Simulation summary

Within anisotropic Eliashberg theory in r²SCAN, cubic Sc₃ZrN₄ (Pm-3m) (spin-orbit: if heavy) is found to have an anisotropic Eliashberg Tc (r2SCAN, with any spin-orbit correction) of 0.0 K.
NiAl2 (Fm-3m) (spin-orbit: if heavy) was studied in anisotropic Eliashberg theory in r²SCAN, where its anisotropic Eliashberg Tc (r2SCAN, with any spin-orbit correction) equals 0.0 K.
rock salt lanthanum monosulphide (Fm-3m) was studied in anisotropic Eliashberg theory in r²SCAN, where its anisotropic Eliashberg Tc (r2SCAN, with any spin-orbit correction) equals 0.4 K.
MgAgIn14 (P4/mmm) was studied in anisotropic Eliashberg theory in r²SCAN, where its anisotropic Eliashberg Tc (r2SCAN, with any spin-orbit correction) equals 3.5 K.
tetragonal La₅As₄Br (I4/m) was studied in anisotropic Eliashberg theory in r²SCAN, where its anisotropic Eliashberg Tc (r2SCAN, with any spin-orbit correction) equals 0.0 K.
Within anisotropic Eliashberg theory in r²SCAN, Sc4SiS2 (Cmc21) is found to have an anisotropic Eliashberg Tc (r2SCAN, with any spin-orbit correction) of 0.3 K.
Within anisotropic Eliashberg theory in r²SCAN, Cu3Au-type Zr₃In is found to have an anisotropic Eliashberg Tc (r2SCAN, with any spin-orbit correction) of 0.4 K.
Within anisotropic Eliashberg theory in r²SCAN, V-phase Sc₂AlSi₂ is found to have an anisotropic Eliashberg Tc (r2SCAN, with any spin-orbit correction) of 0.0 K.
hexagonal Ca₂Zn₃Al₆ (P-62m) was studied in anisotropic Eliashberg theory in r²SCAN, where its anisotropic Eliashberg Tc (r2SCAN, with any spin-orbit correction) equals 0.0 K.
Within anisotropic Eliashberg theory in r²SCAN, rhombohedral Sc₂Cu₂Zn₁₅ (R-3m) is found to have an anisotropic Eliashberg Tc (r2SCAN, with any spin-orbit correction) of 0.5 K.
Within anisotropic Eliashberg theory in r²SCAN, tetragonal Y₄P₃Se (I4/mmm) is found to have an anisotropic Eliashberg Tc (r2SCAN, with any spin-orbit correction) of 0.0 K.
Within anisotropic Eliashberg theory in r²SCAN, YMgGa3 (I-4m2) (spin-orbit: if heavy) is found to have an anisotropic Eliashberg Tc (r2SCAN, with any spin-orbit correction) of 3.9 K.
tetragonal YZr₂N₃ (I4/mmm) was studied in anisotropic Eliashberg theory in r²SCAN, where its anisotropic Eliashberg Tc (r2SCAN, with any spin-orbit correction) equals 8.4 K.
Within anisotropic Eliashberg theory in r²SCAN, orthorhombic V₂BC (Cmcm) is found to have an anisotropic Eliashberg Tc (r2SCAN, with any spin-orbit correction) of 9.3 K.
tetragonal Li₃ZnAl₂ (I4₁/amd) (spin-orbit: if heavy) was studied in anisotropic Eliashberg theory in r²SCAN, where its anisotropic Eliashberg Tc (r2SCAN, with any spin-orbit correction) equals 0.0 K.
monoclinic Sc₅GeS₅ (C2/m) was studied in anisotropic Eliashberg theory in r²SCAN, where its anisotropic Eliashberg Tc (r2SCAN, with any spin-orbit correction) equals 0.0 K.